Calculated properties

Ca3CsIr (space group P21/c) by r²SCAN → ΔEf -0.16 eV atom⁻¹
AuAs (space group P42/mmc) by r²SCAN → density ρ 9.31 g/cm³, energy relative to competing phases 8 meV atom⁻¹, energy of cohesion 3.18 eV atom⁻¹, DOS at EF 0.17 per eV per atom